First-principles data

Formula	Space group	Method	Result
FeNi4Al	C2/m, #12	r²SCAN	zz component of the Fe electric-field-gradient tensor in its principal axis system 1.46 ×10²¹ V/m²; Fe quadrupolar asymmetry parameter ηQ 0.58; zz component of the Al electric-field-gradient tensor in its principal axis system 0.64 ×10²¹ V/m²; Al quadrupolar asymmetry parameter ηQ 0.61; modulus of the aluminum nuclear quadrupole coupling e²Qq/h 2.28 MHz; highest NQR transition frequency for Al 0.644 MHz
Au6ZnIn	Fmmm	r²SCAN	mean Bader atomic volume of gold 19.3 Å³; mean Bader atomic volume of zinc 12.0 Å³; mean Bader atomic volume of indium 15.1 Å³